Compound  Symmetry  System  Method  Remark  Result
amorphous In-Ga-Zn oxide (In:Ga:Zn = 5:1:3)  -  Zn atom (neighbours O at 1.89, 1.90 and 1.90 Å; nearest metal Zn at 3.06 Å; 2.28 Å from the defect) at an O vacancy (charge +2; the missing O was bonded to 2 In and 2 Zn; nearest metals Zn at 2.3 Å, In at 2.6 Å, Zn at 2.8 Å, In at 2.8 Å and Ga at 3.1 Å)  HSE06 on r2SCAN geometries  such values missed their lab check; a learned potential made the glass; includes a lasting rearrangement of the glass  quadrupole coupling C_Q of ⁶⁷Zn 55.6 MHz; field-gradient asymmetry η 0.26
Mo(110) with adsorbed MoO$_{2}$(C$_{2}$H$_{5}$)Br  -  -  RPBE//rev-vdW-DF2  the same calculation in rev-vdW-DF2 missed its lab check  formation energy (against Mo(s), HBr(g), CH4(g), H2O(g) and H2(g)) -1.08 eV
Ta2Be  I4/mcm  -  LAK  not checked against measurements  ballistic conductance per area (across the (001) plane) 0.641 ×10¹⁵ S/m²; ballistic conductance per area (across the (100) plane) 0.505 ×10¹⁵ S/m²; ballistic conductance per area (across the (110) plane) 0.518 ×10¹⁵ S/m²; ballistic conductance per area (across the (101) plane) 0.618 ×10¹⁵ S/m²; ballistic conductance per area (across the (111) plane) 0.600 ×10¹⁵ S/m²; ballistic conductance per area (mean over all planes) 0.574 ×10¹⁵ S/m²
β-trisilicon tetranitride  P6$_{3}$/m  antisite N on the Si sublattice (NSi), charge -2, spin 1/2, about C1 symmetry, nucleus: Si with 4 N at 1.72 to 1.78 Å, 2.6 Å from the atom with the most spin  r2SCAN on HSE06 geometries  -  net spin on the atom (in its Voronoi cell) 0.009 electrons
MoSi$_{2}$ (moly disilicide)  I4/mmm  Se_Si at the (110) stacking fault, fault vector 1/4[1$\bar{1}$1]  DFT (r2SCAN)  not checked against measurements  segregation energy (on the site nearest the fault plane, negative if bound) 0.496 eV; segregation energy (on the lowest site near the fault, negative if bound) 0.074 eV
amorphous InGaZnO$_{4}$  -  O atom (bonded to 2 In and 2 Ga; 2.54 Å from the defect) at an O vacancy (charge +2; the missing O was bonded to 1 In, 1 Ga and 1 Zn; nearest metals Ga at 2.3 Å, In at 2.5 Å, Zn at 2.7 Å, Ga at 2.7 Å and Ga at 3.2 Å)  DFT (r2SCAN)  not checked against measurements; a learned potential made the glass; without the cell's charged background, about 0.2 eV higher per unit of positive charge; with the core hole its sign may differ  initial-state O 1s binding-energy shift (relative to its element's mean in the defect-free film) 0.89 eV; initial-state O 1s binding-energy shift (relative to the same atom without the defect) 0.39 eV
monoclinic zirconium(IV) oxide  P2$_{1}$/c  Ru replacing Zr (RuZr), M$_{tot}$ = 3 μ_B at q = +1, M$_{tot}$ = 2 μ_B at q = 0  DFT (r2SCAN)  such energies were too low in their lab check  vertical emission energy if radiative (electron capture at charge +1) 1.92 eV; vertical photoionization energy (electron release from charge 0) 3.36 eV
α-cristobalite SiO2(101) with 4.9 single silanols per nm²  -  reaction C3H9OSi* + H* → C3H10OSi at a full inhibitor layer of (dimethylamino)trimethylsilane (bound by SiMe3(NMe2) + H* → SiC3H9* + C2H7N; 2.5 per nm²), 1.63 nm² cell  HSE06-D3(BJ)//r2SCAN+rVV10  r2SCAN+rVV10 missed its lab check on layers' densities and losses  reaction energy (to the separated products) 5.39 eV